DFT results

InSnBi2 (Fm-3m) by r²SCAN+rVV10 → Drude plasma frequency 9.13 eV, √⟨v_F²⟩ 12.6 ×10⁵ m/s, ρ_0λ product 7.66 ×10⁻¹⁶ Ω m²
Sr3BiTe4 (I4/mmm) by r²SCAN+rVV10 → Drude plasma frequency 3.97 eV, √⟨v_F²⟩ 13.7 ×10⁵ m/s, ρ_0λ product 42.6 ×10⁻¹⁶ Ω m², lowest Drude plasma frequency 0.17 eV, maximum Drude plasma frequency 4.86 eV, product of bulk resistivity and mean free path (ρ_0λ) along the optimal axis 28.4 ×10⁻¹⁶ Ω m²
BaCa3Ga2 (Cmmm) by r2SCAN → Drude plasma frequency 2.55 eV, √⟨v_F²⟩ 3.43 ×10⁵ m/s, ρ_0λ product 29.5 ×10⁻¹⁶ Ω m², lowest Drude plasma frequency 1.44 eV, maximum Drude plasma frequency 3.64 eV, product of bulk resistivity and mean free path (ρ_0λ) along the optimal axis 17.9 ×10⁻¹⁶ Ω m²
La2ZnSi3 (P-6m2) by r2SCAN → Drude plasma frequency 2.88 eV, √⟨v_F²⟩ 5.99 ×10⁵ m/s, ρ_0λ product 38.3 ×10⁻¹⁶ Ω m², lowest Drude plasma frequency 1.77 eV, maximum Drude plasma frequency 3.30 eV, product of bulk resistivity and mean free path (ρ_0λ) along the optimal axis 30.2 ×10⁻¹⁶ Ω m²